Computed values

Calculations on rock-salt HfC with r2SCAN yield a shortest Hf–C bond length of 2.32 angstrom.